When antisite tellurium on the indium sublattice in In₂Te₂Se in Cc (Wyckoff position 4a (0.05, 0.26, 0.51)) is calculated with r2SCAN+rVV10 with HSE06 band edges, the (-3/-2) thermodynamic transition level above the valence band edge is 1.66 eV and the (-3/-2) thermodynamic transition level below the conduction band edge is 0.03 eV. When GeF₂(101) in P2₁2₁2₁ (outermost layer Ge, subsurface F) is calculated with r2SCAN+rVV10, the γ_surf is 0.21 J m-2. When the (100) surface of Y3HfRh4 in P4/mmm (ending in Y3Hf over 4 Rh) is calculated with DFT (r2SCAN), the E_vac − EF is 3.62 eV. We ran DFT (r2SCAN) on Si migration by the vacancy mechanism in Al2O3 (corundum, on Al's site, paired with a vacancy of Al, charge -2) (remark: this method missed its lab check) and found that its energy barrier for diffusion within the (0 0 1) plane is 2.32 eV.